Calculated properties

| Formula | Space group | Case | Functional | Remark | Electron band mass [mₑ] |
|---|---|---|---|---|---|
| Mo4S5Te3 | Pm, #6 | - | DFT-r2SCAN | doubtful | 0.64 |
| Al4As3P | P-43m, #215 | - | DFT-PBE | - | 0.30 |
| V2MoO8 | Cm, #8 | - | DFT (LDA) | - | 1.23 |
| ZnCdAl4Se8 | C2 | - | mBJ | - | 0.25 |
| ZrSiN2O | Cm | - | DFT-PBEsol | - | 1.17 |
| Na2TaNbO6 | P4/m, #83 | - | DFT-PBEsol | - | 0.41 |
| SnGeSe2 | P2_1/m, #11 | - | rev-vdW-DF2 | - | 0.21 |
| Al3InGa4As8 | R3m, #160 | - | DFT-PBEsol | - | 0.04 |
| MgGe5O6 | Pmm2, #25 | - | r2SCAN+rVV10 | - | 0.45 |
| Mg3ZnSe4 | P-43m, #215 | - | DFT-PBEsol | - | 0.16 |
| Al4TaNb3O16 | Immm, #71 | - | mBJ | - | 1.21 |
| Sn2PtS3Se3 | Cm | sheet, 2 layers | DFT-PBE | doubtful | 1.98 |